Within transition-state theory on optB88-vdW//r2SCAN+rVV10, the reaction Ru(chd)(CO)3 → Ru(chd)(CO)2* + CO (Ru(chd)(CO)3 = tricarbonyl(1,3-cyclohexadiene)ruthenium) at a full inhibitor layer of bis(dimethylamino)dimethylsilane (bound by SiMe2(NMe2)2 + H* → SiC4H12N* + C2H7N; 2.1 per nm²) on amorphous SiO2 with 4.1 OH/nm² (1.45 nm² surface unit cell, gas-phase pressure of 10 Pa) (remark: not checked against measurements; one patch of a glass that a learned potential made; the slab has a lower form; with estimated vibrations) is found to have a lg(r_net / s⁻¹) per site, competing pathways excluded, T = 150 °C of -16.2, a lg(r_net / s⁻¹) per site, competing pathways excluded, T = 250 °C of -13.1 and a lg(r_net / s⁻¹) per site, competing pathways excluded, T = 350 °C of -11.1.
Within transition-state theory on optB88-vdW//r2SCAN+rVV10, the reaction Mo(cht)(CO)3 → C10H7MoO3* + H* (by C-H scission, on the surface's metal atoms; Mo(cht)(CO)3 = tricarbonyl(cycloheptatriene)molybdenum) at a full inhibitor layer of acetic acid (bound by AcOH → C2H3O2* + ½ H2; 5.6 per nm²), less one molecule per cell, on bare TiN(100) (1.78 nm² cell, gas at 10 Pa) (remark: not checked against measurements; assumes that the H is carried off; with estimated vibrations) is found to have a lg(r_net / s⁻¹) per site, competing pathways excluded, T = 150 °C of -16.7, a lg(r_net / s⁻¹) per site, competing pathways excluded, T = 250 °C of -14.1 and a lg(r_net / s⁻¹) per site, competing pathways excluded, T = 350 °C of -12.4.
The reaction [C5H7O2]* + MoO2Cl2 → Cl* + [C5H7O2]MoO2Cl* at a full inhibitor layer of acetylacetone (enol) (bound by Hacac + OH* → C5H7O2* + H2O; 3.6 per nm²) on amorphous Al2O3 with 7.2 OH/nm² (1.11 nm² surface unit cell, gas-phase pressure of 10 Pa) was studied in transition-state theory on HSE06-D3(BJ)//r2SCAN+rVV10 (remark: not checked against measurements; a product has no bond to the surface, and might desorb; from a constrained structure, not a true saddle; one patch of a glass that a learned potential made; the product can fall back, so it assumes a further step that takes 1 s; the slab has a lower form; with estimated vibrations), where its lg(r_net / s⁻¹) per site, competing pathways excluded, T = 250 °C equals -8.3, its lg(r_net / s⁻¹) per site, competing pathways excluded, T = 400 °C equals -6.6 and its lg(r_net / s⁻¹) per site, competing pathways excluded, T = 550 °C equals -5.8.
Within transition-state theory on rev-vdW-DF2//r2SCAN+rVV10, the reaction CF3COOH → O2CCF3* + H* on clean Ru(0001) (1.01 nm² surface unit cell, gas-phase pressure of 10 Pa) (remark: this method missed its lab check on sticking probabilities; assumes that the H is carried off) is found to have a lg(r_net / s⁻¹) per site, competing pathways excluded, T = 150 °C of 4.4, a lg(r_net / s⁻¹) per site, competing pathways excluded, T = 250 °C of 4.3, a lg(r_net / s⁻¹) per site, competing pathways excluded, T = 350 °C of 4.3 and a lg(r_net / s⁻¹) per site, competing pathways excluded, T = 450 °C of 4.2.
Within transition-state theory on optB88-vdW//r2SCAN+rVV10, the reaction Hf(NMe2)4 → C8H23HfN4* + H* (by C-H scission; Hf(NMe2)4 = tetrakis(dimethylamido)hafnium) at a full inhibitor layer of butanoic acid (bound by nPrCOOH → C4H7O* + O* + ½ H2; 4.0 per nm²), less one molecule per cell, on clean W(110) (1.48 nm² surface unit cell, gas-phase pressure of 10 Pa) (remark: not checked against measurements; assumes that the H is carried off; with estimated vibrations) is found to have a lg(r_net / s⁻¹) per site, competing pathways excluded, T = 150 °C of 4.1, a lg(r_net / s⁻¹) per site, competing pathways excluded, T = 250 °C of 3.8 and a lg(r_net / s⁻¹) per site, competing pathways excluded, T = 350 °C of 2.5.
Within transition-state theory on optB88-vdW//r2SCAN+rVV10, the reaction [C4H10O3P]H* + HfI4 → [C4H10O3P]HfI3* + HI at a full inhibitor layer of butylphosphonic acid (bound by BuPO3H2 + OH* → PC4H10O3* + H2O; 3.3 per nm²) on amorphous HfO2 with 6.7 OH/nm² (1.19 nm² surface unit cell, gas-phase pressure of 10 Pa) (remark: not checked against measurements; from a constrained structure, not a true saddle; one patch of a glass that a learned potential made; the top may be a constrained point on the way into the layer; with estimated vibrations) is found to have a lg(r_net / s⁻¹) per site, competing pathways excluded, T = 150 °C of 2.3, a lg(r_net / s⁻¹) per site, competing pathways excluded, T = 250 °C of 1.4 and a lg(r_net / s⁻¹) per site, competing pathways excluded, T = 350 °C of 0.9.
Within transition-state theory on optB88-vdW//r2SCAN+rVV10, the reaction O-H* + HfCl4 → O-HfCl3* + HCl at a full inhibitor layer of (dimethylamino)trimethylsilane (bound by SiMe3(NMe2) + H* → SiC3H9* + C2H7N; 3.4 per nm²) on amorphous InGaZnO4 with 6.9 OH/nm² (1.16 nm² surface unit cell, gas-phase pressure of 10 Pa) (remark: not checked against measurements; a product has no bond to the surface, and might desorb; a surface atom is drawn up, over an unknown barrier; from a constrained structure, not a true saddle; one patch of a glass that a learned potential made; the slab has a lower form; the true top may be higher; with estimated vibrations) is found to have a lg(r_net / s⁻¹) per site, competing pathways excluded, T = 150 °C of -16.3, a lg(r_net / s⁻¹) per site, competing pathways excluded, T = 250 °C of -13.6 and a lg(r_net / s⁻¹) per site, competing pathways excluded, T = 350 °C of -11.7.
Within transition-state theory on optB88-vdW//r2SCAN+rVV10, the reaction [C6H6N]* + Ru(tmm)(CO)3 → [C6H6N]Ru(tmm)(CO)2* + CO (Ru(tmm)(CO)3 = tricarbonyl(trimethylenemethane)ruthenium) at a full inhibitor layer of aniline (bound by aniline + OH* → C6H6N* + H2O; 2.3 per nm²) on hydroxylated monoclinic ZrO2(-111), with 4.5 bridging OH per nm² (1.33 nm² cell, gas at 10 Pa) (remark: not checked against measurements; an unconfirmed saddle; the separated products may be too high; with estimated vibrations) is found to have a lg(r_net / s⁻¹) per site, competing pathways excluded, T = 150 °C of -12.1, a lg(r_net / s⁻¹) per site, competing pathways excluded, T = 250 °C of -9.9 and a lg(r_net / s⁻¹) per site, competing pathways excluded, T = 350 °C of -8.3.
The reaction CoCp2 → C10H9Co* + H* (by C-H scission; CoCp2 = bis(cyclopentadienyl)cobalt) at a full inhibitor layer of aniline (bound by aniline → C6H6N* + ½ H2; 5.4 per nm²), less one molecule per cell, on clean Cu(111) (1.48 nm² surface unit cell, gas-phase pressure of 10 Pa) was studied in transition-state theory on r2SCAN+rVV10 (remark: not checked against measurements; a higher saddle may lie on the way; an unconfirmed saddle; assumes that the H is carried off; with estimated vibrations), where its lg(r_net / s⁻¹) per site, competing pathways excluded, T = 150 °C equals -28.1, its lg(r_net / s⁻¹) per site, competing pathways excluded, T = 250 °C equals -23.0 and its lg(r_net / s⁻¹) per site, competing pathways excluded, T = 350 °C equals -19.5.
Within transition-state theory on rev-vdW-DF2//r2SCAN+rVV10, the reaction N-H* + Ru(EtCp)(NC4H4) → N-Ru(EtCp)* + pyrrole (Ru(EtCp)(NC4H4) = (ethylcyclopentadienyl)(pyrrolyl)ruthenium) on β-Si3N4(0001) with 6.0 OH and 6.0 NH per nm² (1.50 nm² cell, gas at 10 Pa) (remark: this method missed its lab check on sticking probabilities; a higher saddle may lie on the way; other bonds change too; the saddle may be that of another motion; the slab has a lower form; with estimated vibrations) is found to have a lg(r_net / s⁻¹) per site, competing pathways excluded, T = 150 °C of -9.6, a lg(r_net / s⁻¹) per site, competing pathways excluded, T = 250 °C of -7.1, a lg(r_net / s⁻¹) per site, competing pathways excluded, T = 350 °C of -5.6 and a lg(r_net / s⁻¹) per site, competing pathways excluded, T = 450 °C of -4.7.
Within transition-state theory on ωB97M-V//r2SCAN+rVV10, the reaction O-H* + Hf(NMe2)4 → O-Hf(NMe2)3* + HNMe2 (Hf(NMe2)4 = tetrakis(dimethylamido)hafnium) at a full inhibitor layer of butanethiol (bound by BuSH + OH* → C4H9S* + H2O; 3.1 per nm²), less one molecule per cell, on amorphous Ta2O5 with 4.7 OH/nm² (1.27 nm² surface unit cell, gas-phase pressure of 10 Pa) (remark: not checked against measurements; an upper limit; one patch of a glass that a learned potential made; other bonds change too; the slab has a lower form; with estimated vibrations) is found to have a lg(r_net / s⁻¹) per site, competing pathways excluded, T = 150 °C of 4.1, a lg(r_net / s⁻¹) per site, competing pathways excluded, T = 250 °C of 4.1 and a lg(r_net / s⁻¹) per site, competing pathways excluded, T = 350 °C of 4.0.
Within transition-state theory on r2SCAN+rVV10, the reaction MoO2Cl2 → MoO2Cl* + Cl* at a full inhibitor layer of butanethiol (bound by BuSH → C4H9S* + H*; 5.1 per nm²), less one molecule per cell, on bare TiSi2 (C54) (001) (1.57 nm² surface unit cell, gas-phase pressure of 10 Pa) (remark: not checked against measurements; from a constrained structure, not a true saddle; other bonds change too; the product can fall back, so it assumes a further step that takes 1 s; the slab has a lower form; with estimated vibrations) is found to have a lg(r_net / s⁻¹) per site, competing pathways excluded, T = 250 °C of 2.9, a lg(r_net / s⁻¹) per site, competing pathways excluded, T = 400 °C of 2.3 and a lg(r_net / s⁻¹) per site, competing pathways excluded, T = 550 °C of 0.6.